Computed values

Crystal, Method, Remark, D-band centre of top-layer Pt relative to the Fermi level [eV]
Pt(111) under 3% of biaxial compression, r²SCAN+rVV10, the program warned about an electronic state, -2.46